DFT results

wurtzite GaN with 4.17% Mg and 4.17% Hf on the cation sublattice, fully relaxed, single Ga44Mg2Hf2N48 SQS by PBEsol (remark: the same calculation in HSE06 missed its lab check) => calculated band gap (counting any defect levels) 1.90 eV
alpha-Al2O3, Ir_{Al}, M_tot = 2 μ_B at q = -2, M_tot = 1 μ_B at q = -3 by HISS (remark: one charge is never the lowest (negative U); the spin is unsure; a lower electronic state was found; one vibration describes it poorly; the carrier changes its orbital on the way; such barriers missed their lab check, and real ones can be far lower) => classical capture barrier from the configuration-coordinate curves (electron capture at charge -2) 0.57 eV, Marcus capture barrier (electron capture at charge -2) 0.16 eV, Marcus capture barrier (hole capture at charge -3) 2.30 eV
the gas-phase dissociative electron attachment e⁻ + SiH2Et2 → SiH2Et⁻ + C2H5 by PBE0-D3(BJ)//ωB97X-D3(BJ) (remark: not checked against measurements) => thermochemical threshold energy at 0 K 2.37 eV
amorphous SiO2 with 4.1 OH/nm², trichloro(propyl)silane adsorbed, lateral cell area: 1.45 nm² by transition-state theory on r2SCAN+rVV10 (remark: not checked against measurements; one patch of a glass that a learned potential made; the slab has a lower form) => Arrhenius activation energy of molecular desorption (250 °C) 0.71 eV, log10 of the prefactor of molecular desorption in s⁻¹ (250 °C) 17.7, log10 of the rate constant of molecular desorption in s⁻¹ (150 °C) 9.2, log10 of the rate constant of molecular desorption in s⁻¹ (250 °C) 10.8, log10 of the rate constant of molecular desorption in s⁻¹ (350 °C) 11.9, log10 of the rate constant of molecular desorption in s⁻¹ (450 °C) 12.7